Q: What does r2SCAN with HSE06 band edges give for a magnesium-on-copper antisite defect (Mg_Cu) in MgCuAs (#129) (remark: further charges may be stable)?
A: The (1+/0) defect level above the top of the valence band is 0.22 eV and the (1+/0) defect level below the bottom of the conduction band is 0.01 eV.

Q: What does DFT-r2SCAN give for the (10-10) surface of Ti6N (P-31m) (ending in 2 Ti over Ti2N)?
A: The surface energy γ is 1.98 J m⁻².

Q: What does r2SCAN with HSE06 band edges give for Mg on Y's site in Y2Mo4O15 (P21/c)?
A: The (0/1−) defect level above the top of the valence band is 1.39 eV and the (0/1−) defect level below the bottom of the conduction band is 3.41 eV.

Task: estimate the DFT-HSE06 result for Mg on Zr's site in monoclinic ZrO2 (P21/c) (remark: shallow levels aren't counted).
Answer: minimum stable defect charge q -2 e

Q: What does r2SCAN with HSE06 band edges give for a molybdenum-on-magnesium antisite defect (Mo_Mg) in Mg2Mo3O8 (#186) (site 2b at 1/3 2/3 0.39) (remark: further charges may be stable)?
A: The zero-phonon line energy E_ZPL for capture of an electron by the defect with charge +2 is 1.20 eV, the Franck-Condon shift d_FC for capture of an electron by a center of charge +2 is 0.33 eV, the avg. phonon energy (e⁻ capture at q = +2) is 57 meV, the lower bound on the Huang–Rhys factor S for electron capture in charge state +2 is 5.8, the classical barrier for electron capture by multiphonon emission at a center of charge +2 is 0.57 eV and the luminescence band maximum for radiative capture of an electron by the defect with charge +2 is 0.87 eV.

Task: estimate the DFT-HSE06 result for substitutional copper on the gallium site complexed with substitutional magnesium on the gallium site (Cu_Ga–Mg_Ga) in GaAs (gallium arsenide) (remark: another spin is within 0.1 eV).
Answer: M_tot (q = -1) 2 Bohr magnetons

Q: What does r2SCAN+rVV10 with HSE06 band edges give for BaAl2Te4 (#125) (remark: only lower bounds)?
A: The p-type pinning energy E_pin(p) − E_VBM is 0.06 eV and the n-type Fermi-level limit below the conduction band edge is -0.12 eV.

Q: What does r2SCAN+rVV10 with HSE06 band edges give for substitutional lithium on the calcium site (Li_Ca) in Ca2MgAs2 (#36) (site 4a at 0 0.03 0, in the growth that favours it most)?
A: The defect formation energy at mid-gap is 0.77 eV.

Q: What does DFT-r2SCAN give for a neutral vacancy on the oxygen sublattice (V_O) in InO (indium monoxide) (#139) (O-rich)?
A: The unrelaxed defect formation energy is 4.43 eV and the variation of the total magnetic moment is 0.0 Bohr magnetons.

Task: estimate the DFT-r2SCAN result for the (100) surface of AuAl (P21/m) (ending in Al over Au).
Answer: WF 4.28 eV

Task: estimate the r2SCAN with HSE06 band edges result for substitutional oxygen on the phosphorus site (O_P) in beta-ruthenium tetraphosphide (#2) (site 2i at 0.27 0.43 0.45).
Answer: zero-phonon transition energy for hole capture by the q = 0 defect 1.07 eV, Franck–Condon shift for hole capture at charge 0 0.08 eV, vertical emission energy for radiative hole capture by the 0 state 0.99 eV and FWHM at 300 K of the luminescence from hole capture by a centre of charge 0 0.15 eV

Q: What does r2SCAN with HSE06 band edges give for substitutional aluminum on the tin site (Al_Sn) in ilmenite-type magnesium metastannate (#148) (remark: further charges may be stable)?
A: The no. of unpaired e⁻ (charge +1) is 2, the no. of unpaired e⁻ (charge 0) is 1 and the no. of unpaired e⁻ (charge -1) is 0.00.